Simulation summary

Crystal, Space group, System, Method, Remark, Result, measured
Zn2CaN2, P-3m1, -, r2SCAN+rVV10, -, volume per atom 12 Å³/atom, -
Ir2Ni, Immm, He at an interstitial site, r²SCAN, -, binding energy of a single interstitial He atom -4.88 eV; relaxation volume of one He interstitial 7.1 Å3; M_tot(host cell + one He atom) − M_tot(host cell) 1.58 μB, -
MoGe2, Pnma, dilute Ag solute, PBEsol, -, solution enthalpy ΔH_sol of silver 2.01 eV; enthalpy of solution of Ag at saturation 2.01 eV; V(cell with one Ag solute) − V(pristine cell) 7.1 Å3, -
ZrAgCsTe3, Cmcm, -, r2SCAN+rVV10, -, volume per atom 33 Å³/atom, -
ReIr6Sc17O36, P1, -, r²SCAN, the magnetic order is undecided, site magnetic moment (max.) 0.96 μB; magnetic polarization J 0.03 T; energy gain of the FM state over the most stable alternative spin configuration 0.0 meV per magnetic atom, -
Hf4GeSb7, Pm, -, r²SCAN, -, volume per atom 23 Å³/atom, -
TiScN2, I4_1/amd, neutral vacancy on the N sublattice, r²SCAN, -, vacancy-induced change in total magnetic moment 0.00 μB, -
delafossite GaCuO2, -, -, r²SCAN, -, density ρ 6.30 g cm⁻³; formation energy with respect to competing phases -12 meV/atom; cohesive energy (E_coh) 4.61 eV per atom, density = 6.034 g/cm³ (X-ray)
TlScS2, P63/mmc, -, r²SCAN, -, total magnetic moment per atom 0.0 μ_B/atom, -
Al32Ge16Te15Se, P-4, -, HSEsol, -, calculated band gap Eg 1.5 eV, -
CrLaSb3, Pbcm, (101) face, r2SCAN+rVV10, -, γ_surf 0.9 J m-2, -
CrSnS3, R-3, -, r2SCAN+rVV10, -, bulk modulus B 30 GPa, -
CdTe2, Pa-3, -, r2SCAN+rVV10, -, volume per atom 31 Å³/atom, -
Al4Ga11ScP16, I-42m, -, r2SCANh, -, heat of formation -0.6 eV per atom, -
DyRb5O4, Pbca, -, r²SCAN, -, heat of formation -1.8 eV per atom, -
Sc5Ge2, C2/c, -, r2SCAN+rVV10, -, volume per atom 22 Å³/atom, -